First-principles data

| crystal | symmetry | case | functional | remark | result |
|---|---|---|---|---|---|
| Sr2O5I | C2 | (0 0 1) facet, film 11.3 angstroms in thickness | DFT (r2SCAN) | - | density of states within about 0.2 eV of the Fermi level 0.479 states/eV per atom |
| WMoSi2 | P4mm | - | DFT-PBEsol | - | density of states within about 0.2 eV of the Fermi level 0.311 states/eV per atom; mean Fermi velocity 4.392 10⁵ m/s; shear modulus (Hill average) 163.1 GPa; Young's modulus (Hill average) 400.4 GPa; elastic constant C11 378.0 GPa; elastic constant C12 169.6 GPa |
| Y3Ni2Si2 | Immm | (010) surface, 4.1 Å film | optPBE-vdW | - | density of states within about 0.2 eV of the Fermi level 1.006 states/eV per atom |
| GdB2 | - | (11-20) film, about 8 Å thick, with Y for the outermost Gd | HISS | - | density of states within about 0.2 eV of the Fermi level 0.236 states/eV per atom; spin polarisation near the Fermi level -24.34 %; largest spin moment on one atom 7.130 μB |
| Hf3Ti3Ge2Si | P-62m | (10-10) surface, 6.0 Å film | DFT-PBEsol | - | density of states within about 0.2 eV of the Fermi level 1.370 states/eV per atom |
| RbO2F2 | C2/m | - | HSEsol | - | density of states within about 0.2 eV of the Fermi level 0.590 states/eV per atom |
| Ag5Cu4 | I4/mmm | (1 0 1) facet, film 11.3 angstroms in thickness | DFT-PBEsol | - | density of states within about 0.2 eV of the Fermi level 0.302 states/eV per atom |
| LaYRhCu | - | (110) film, about 10 Å thick | HISS | doubtful | density of states within about 0.2 eV of the Fermi level 0.635 states/eV per atom |
| Sc3Rh4Cu | R-3m | (10-10) facet, film 3.8 angstroms in thickness | DFT-PBEsol | - | density of states within about 0.2 eV of the Fermi level 0.653 states/eV per atom |
| HfN | - | (11-20) film, about 8 Å thick | DFT (r2SCAN) | - | density of states within about 0.2 eV of the Fermi level 0.288 states/eV per atom |
| SrIn5 | P6/mmm | (11-20) surface, 10.3 Å film | r2SCAN+SOC | doubtful | density of states within about 0.2 eV of the Fermi level 0.467 states/eV per atom |
| Fe4Pd3Ni | C2/m | (0 1 0) facet, film 6.8 angstroms in thickness | DFT (r2SCAN) | - | density of states within about 0.2 eV of the Fermi level 0.790 states/eV per atom; largest spin moment on one atom 3.351 μB |
| NbMo4 | - | (010) film, about 9 Å thick ({110} on the underlying cubic axes), with Re for the outermost Mo | DFT (LDA) | - | density of states within about 0.2 eV of the Fermi level 0.868 states/eV per atom |
| TiV3C2P2 | P3m1 | (11-20) facet, film 6.1 angstroms in thickness | DFT-PBEsol | - | density of states within about 0.2 eV of the Fermi level 0.706 states/eV per atom |
| VNi2Te3 | P21/m | 2D slab, 1 ML | DFT (LDA) | - | density of states within about 0.2 eV of the Fermi level 0.657 states/eV per atom |
| Mg2CuAl | P63/mmc | - | vdW-DF | - | density of states within about 0.2 eV of the Fermi level 0.260 states/eV per atom |
| MgNi2Ga | P4/mmm | (1 1 0) facet, film 8.3 angstroms in thickness | HISS+SOC | doubtful | density of states within about 0.2 eV of the Fermi level 0.301 states/eV per atom |
| Sc5Se4S | I4/m | (1 0 0) facet, film 8.5 angstroms in thickness | rMS-RPBEl | - | density of states within about 0.2 eV of the Fermi level 0.617 states/eV per atom |
| MgZr4Rh5 | P4/mmm | (1 0 1) facet, film 12.7 angstroms in thickness | DFT-PBEsol | - | density of states within about 0.2 eV of the Fermi level 0.799 states/eV per atom |
| ScHfSn | P4/nmm | (1 0 0) facet, film 10.5 angstroms in thickness | hybrid DFT (HSE06) | - | density of states within about 0.2 eV of the Fermi level 0.837 states/eV per atom |
| Ta2NbAsP2 | Amm2 | (1 1 0) facet, film 9.5 angstroms in thickness | DFT-PBEsol | - | density of states within about 0.2 eV of the Fermi level 0.492 states/eV per atom |
| GdNi4As2 | P42/mnm | (100) surface, 14.4 Å film | DFT (r2SCAN) | - | density of states within about 0.2 eV of the Fermi level 0.796 states/eV per atom; spin polarisation near the Fermi level -12.13 %; largest spin moment on one atom 7.129 μB |
| Ba3Ag2Sn2 | C2/m | - | mBEEF | - | density of states within about 0.2 eV of the Fermi level 0.574 states/eV per atom |
| CaMnSb2 | P4/nmm | (1 0 0) facet, film 10.7 angstroms in thickness | DFT-PBEsol | not the ground state | density of states within about 0.2 eV of the Fermi level 0.682 states/eV per atom; spin polarisation near the Fermi level -5.50 %; largest spin moment on one atom 2.858 μB |